Calculated properties

When ZrNiSi (space group No. 186) is calculated with PBEsol, the formation energy per atom is -0.93 eV/atom.
We ran MS-PBEl on Ir<sub>2</sub>PtNi (space group No. 63) (remark: doubtful: it includes the strain energy of another functional's geometry) and found that its formation energy per atom is 0.10 eV/atom.
When YAuTe<sub>2</sub> (space group No. 166) is calculated with r²SCAN, the formation energy per atom is -0.83 eV/atom.
We ran RPA@r2SCAN on PtPd<sub>5</sub> (space group No. 189) (remark: doubtful: it includes the strain energy of another functional's geometry) and found that its formation energy per atom is 0.01 eV/atom.
We ran HSE06 on Ca<sub>2</sub>N<sub>2</sub>Br (space group No. 15) (remark: doubtful: it includes the strain energy of another functional's geometry) and found that its formation energy per atom is -1.11 eV/atom.
We ran PBEsol on Ni<sub>4</sub>BGe (space group No. 123) and found that its formation energy per atom is -0.21 eV/atom.
We ran LDA on Cu<sub>3</sub>S<sub>2</sub>Se (space group No. 160) and found that its formation energy per atom is -0.22 eV/atom.
When InNbCl<sub>5</sub> (space group No. 74) is calculated with PET-MAD-S 1.6 (machine-learned potential), the formation energy per atom is -1.29 eV/atom.